Compound & System & Theory & Result \\
\hline
gaseous As(SH)3 & name: tris(sulfanyl)arsine & ωB97M-V without VV10//ωB97X-D3(BJ) & μ 2.21 D \\
gaseous NF2Cl & - & PBE0-D3(BJ) & electric dipole moment 0.65 D; HOMO energy, E_HOMO -9.29 eV; theoretical HOMO-LUMO energy gap 7.13 eV; zero-point vibrational energy 23.8 kJ/mol; standard molar entropy at 298 K 282 J/(mol K); calculated harmonic wavenumber of the strongest IR absorption band 908 cm-1 \\
gaseous CoH(OSi(CH3)(OSiH3)2)Cp(CO) & - & ωB97X-D3(BJ) & dipole moment μ 4.81 D \\
gaseous MoCl4 & - & PBE0-D3(BJ) & electric dipole moment 0.00 D; HOMO energy, E_HOMO -7.31 eV; theoretical HOMO-LUMO energy gap 3.83 eV; zero-point vibrational energy 13.1 kJ/mol; standard molar entropy at 298 K 372 J/(mol K); calculated harmonic wavenumber of the strongest IR absorption band 439 cm-1 \\
gaseous BiMe2I & - & PBE0-D3(BJ) & electric dipole moment 3.36 D; HOMO energy, E_HOMO -6.83 eV; theoretical HOMO-LUMO energy gap 5.08 eV; zero-point vibrational energy 189.8 kJ/mol; standard molar entropy at 298 K 390 J/(mol K); calculated harmonic wavenumber of the strongest IR absorption band 482 cm-1 \\
isolated neutral Li–Ag atom pair & lowest electronic state found, positive if the Ag end is positive & scalar-relativistic r2SCAN & μ at 0.1 Å separation -0.03 D; μ at 0.125 Å separation -0.03 D; μ at 0.15 Å separation -0.04 D; μ at 0.2 Å separation -0.01 D; μ at 0.25 Å separation -1.54 D; μ at 0.3 Å separation -1.68 D \\
gaseous GeH2I2 & name: diiodogermane & ωB97M-V without VV10//ωB97X-D3(BJ) & μ 1.31 D \\
gaseous Ir(SiH2Cl)Cl2(CO)2 & - & ωB97X-D3(BJ) & dipole moment μ 3.82 D \\
gaseous Fe(CO)4(py) & py: pyridine & PBE0-D3(BJ) & electric dipole moment 6.61 D; HOMO energy, E_HOMO -6.17 eV; theoretical HOMO-LUMO energy gap 4.15 eV; zero-point vibrational energy 331.3 kJ/mol; standard molar entropy at 298 K 506 J/(mol K); calculated harmonic wavenumber of the strongest IR absorption band 2055 cm-1 \\
gaseous Pb(OH) & - & PBE0-D3(BJ) & electric dipole moment 2.17 D; HOMO energy, E_HOMO -4.54 eV; theoretical HOMO-LUMO energy gap 1.98 eV; zero-point vibrational energy 30.7 kJ/mol; standard molar entropy at 298 K 268 J/(mol K); calculated harmonic wavenumber of the strongest IR absorption band 532 cm-1 \\
gaseous Ir(MeCp)(C2H4)2 & name: bis(ethylene)(methylcyclopentadienyl)iridium & ωB97M-V without VV10//ωB97X-D3(BJ) & μ 1.99 D \\
isolated neutral B–Si atom pair & lowest electronic state found, positive if the Si end is positive & scalar-relativistic r2SCAN & μ at 0.07 Å separation 4.45 D; μ at 0.1 Å separation 5.58 D; μ at 0.125 Å separation 5.60 D; μ at 0.15 Å separation 2.45 D; μ at 0.2 Å separation -1.49 D; μ at 0.25 Å separation -0.04 D \\
gaseous GaMe2(OAc) & - & PBE0-D3(BJ) & electric dipole moment 0.63 D; HOMO energy, E_HOMO -7.80 eV; theoretical HOMO-LUMO energy gap 7.51 eV; zero-point vibrational energy 324.2 kJ/mol; standard molar entropy at 298 K 425 J/(mol K); calculated harmonic wavenumber of the strongest IR absorption band 1534 cm-1 \\
isolated neutral Si–Co atom pair & lowest electronic state found, positive if the Co end is positive & scalar-relativistic r2SCAN & μ at 1.8 Å separation 0.91 D; μ at 2 Å separation 1.24 D \\
gaseous Mo(OC6H5)(OH)Cl4 & - & ωB97X-D3(BJ) & dipole moment μ 5.09 D \\
isolated neutral Rh–Sb atom pair & lowest electronic state found, positive if the Sb end is positive & scalar-relativistic r2SCAN & μ at 0.35 Å separation -2.03 D; μ at 0.4 Å separation -2.67 D; μ at 0.45 Å separation -2.72 D; μ at 0.5 Å separation -3.33 D; μ at 0.6 Å separation 2.28 D; μ at 0.7 Å separation 1.47 D \\
isolated neutral Mg–Tl atom pair & lowest electronic state found, positive if the Tl end is positive & scalar-relativistic r2SCAN & μ at 0.25 Å separation -4.20 D; μ at 0.3 Å separation -4.71 D; μ at 0.35 Å separation -2.87 D; μ at 0.4 Å separation -0.65 D; μ at 0.45 Å separation 0.36 D; μ at 0.5 Å separation -0.02 D \\
gaseous AlH3(PMe3) & name: trihydrido(trimethylphosphine)aluminium & ωB97M-V without VV10//ωB97X-D3(BJ) & μ 5.95 D \\
gaseous PtCl3 & name: platinum trichloride & ωB97M-V without VV10//ωB97X-D3(BJ) & μ 1.62 D \\
gaseous [B(nPr)3]2 & - & PBE0-D3(BJ) & electric dipole moment 0.00 D; HOMO energy, E_HOMO -7.88 eV; theoretical HOMO-LUMO energy gap 7.60 eV; zero-point vibrational energy 1498.3 kJ/mol; standard molar entropy at 298 K 786 J/(mol K); calculated harmonic wavenumber of the strongest IR absorption band 3111 cm-1 \\
gaseous CuC8H17N2O, the monomer of Cu2(C8H17N2O)2 (C8H17N2O has SMILES COC(=NC(C)C)[N-]C(C)C) & from the crystal with space group P-1, 4 formula units per primitive cell & rev-vdW-DF2 & dipole moment μ 1.17 D \\
gaseous Ni(CO)(PMe3) & name: carbonyl(trimethylphosphine)nickel & ωB97M-V without VV10//ωB97X-D3(BJ) & μ 5.41 D \\
gaseous CH3I & - & ωB97X-D3(BJ) & dipole moment μ 1.64 D \\
gaseous OsMe & name: methylosmium & ωB97M-V without VV10//ωB97X-D3(BJ) & μ 0.46 D \\
gaseous TaCl4(O2CH) & - & PBE0-D3(BJ) & electric dipole moment 1.73 D; HOMO energy, E_HOMO -9.09 eV; theoretical HOMO-LUMO energy gap 5.48 eV; zero-point vibrational energy 77.9 kJ/mol; standard molar entropy at 298 K 435 J/(mol K); calculated harmonic wavenumber of the strongest IR absorption band 374 cm-1 \\
isolated neutral Cl–Cu atom pair & lowest electronic state found, positive if the Cu end is positive & scalar-relativistic r2SCAN & μ at 1.1 Å separation 2.14 D; μ at 1.2 Å separation 2.48 D; μ at 1.3 Å separation 2.73 D; μ at 1.4 Å separation 2.93 D; μ at 1.5 Å separation 3.12 D; μ at 1.6 Å separation 3.32 D \\
gaseous SbHMe2 & name: hydridodimethylantimony & ωB97M-V without VV10//ωB97X-D3(BJ) & μ 0.72 D \\
isolated neutral Mn–Au atom pair & lowest electronic state found, positive if the Au end is positive & scalar-relativistic r2SCAN & μ at 2.2 Å separation -1.49 D \\
gaseous Al(C8H20N3)H2 (C8H20N3 has SMILES CN(C)CC[N-]CCN(C)C) & from the crystal with space group Pbcn, 4 formula units per primitive cell & rev-vdW-DF2 & dipole moment μ 1.16 D; average Al–N bond length 2.072 Å \\
isolated neutral Sr–Ta atom pair & lowest electronic state found, positive if the Ta end is positive & scalar-relativistic r2SCAN & μ at 2.4 Å separation -3.13 D; μ at 2.6 Å separation -2.36 D \\
gaseous TiCl4(OH2) & name: aquatetrachlorotitanium & ωB97M-V without VV10//ωB97X-D3(BJ) & μ 3.80 D \\
isolated neutral Sr–Au atom pair & lowest electronic state found, positive if the Au end is positive & scalar-relativistic r2SCAN & μ at 2.4 Å separation -1.98 D \\